Calculations on TiNiRhGa (I4̄m2, #119) with r2SCAN yield a ⟨V_Bader⟩(Ti) of 9.3 Å³, a ⟨V_Bader⟩(Ni) of 13.1 Å³, a ⟨V_Bader⟩(Rh) of 17.9 Å³ and a ⟨V_Bader⟩(Ga) of 12.9 Å³.
With r2SCAN, we obtain for SrPdPt₂ (R3̄m, #166) a ⟨V_Bader⟩(Sr) of 16.9 Å³, a ⟨V_Bader⟩(Pd) of 17.8 Å³ and a ⟨V_Bader⟩(Pt) of 21.1 Å³.
Calculations on Ca₂Au₃Zn₄Ge (P4̄m2, #115) with r2SCAN yield a ⟨V_Bader⟩(Ca) of 14.4 Å³, a ⟨V_Bader⟩(Au) of 27.8 Å³, a ⟨V_Bader⟩(Zn) of 15.8 Å³ and a ⟨V_Bader⟩(Ge) of 21.6 Å³.
With r2SCAN, we obtain for Ca₂Ag₆Al₃ (R3̄c, #167) a ⟨V_Bader⟩(Ca) of 14.8 Å³, a ⟨V_Bader⟩(Ag) of 25.8 Å³ and a ⟨V_Bader⟩(Al) of 12.4 Å³.